Computed values

According to HSE06 hybrid DFT, the (0001) surface plane of BaZn(CO3)2 (space group R-3, rhombohedral) (half a plane of Zn termination above CO3, from the bulk band edges) has an electron affinity of 1.75 eV. According to r2SCAN+rVV10, the (113) surface plane of Cu2CdSiTe2Se2 (space group Fmm2, orthorhombic) (Te termination above Si, from the bulk band edges) has an electron affinity of 4.21 eV. According to r2SCAN meta-GGA, the (010) surface plane of α-iron tetraphosphide (2 P termination above Fe, 2 P, 2 P, Fe, 2 P, 2 P and Fe, from the bulk band edges) has an electron affinity of 4.05 eV. At the HSE06 hybrid DFT level, the (101) surface plane of Ti2Fe2RhIrAl2 (space group P-4m2, tetragonal) (2 Fe termination above 2 Al, from the bulk band edges) shows an electron affinity of 2.82 eV. At the HSE06 hybrid DFT level, the (001) surface plane of α-MnMoO4-type chromium(III) vanadate (O (out of CrO) termination above V, from the bulk band edges) shows an electron affinity of 5.08 eV. According to HSE06 hybrid DFT, the (0001) surface of LaSc(PO4)2 (space group P-3m1) (ending in half a plane of LaO2 over P, from the bulk band edges) has an electron affinity of 0.27 eV. According to r2SCAN+rVV10, the (101) surface plane of Pb2(HF2)(PF6)F2 (space group P-1, triclinic) (Pb termination above F, from the bulk band edges) has an electron affinity of 1.51 eV. At the HSE06 hybrid DFT level, the (010) surface plane of BaCaGaF7 (space group P2/c, monoclinic) (half a plane of F termination above 2 F, from the bulk band edges) shows an electron affinity of 1.67 eV. At the r2SCAN meta-GGA level, the (001) surface plane of chromium tetraphosphide (CrP4) (space group C2/c, monoclinic) (2 P termination above Cr, from the bulk band edges) shows an electron affinity of 4.73 eV. According to HSE06 hybrid DFT, the (010) surface of Ca2RhNbO6 (space group P21/c) (ending in 2 O over Ca, from the bulk band edges) has an electron affinity of 3.58 eV. At the r2SCAN meta-GGA level, the (10-2) surface plane of CsLaP4O12 (space group P2_1, monoclinic) (half a plane of O termination above O, from the bulk band edges) shows an electron affinity of 2.53 eV. At the HSE06 hybrid DFT level, the (100) surface plane of Ag2InSbS4 (space group Pmn2_1, orthorhombic) (Ag termination above S, from the bulk band edges) shows an electron affinity of 5.20 eV.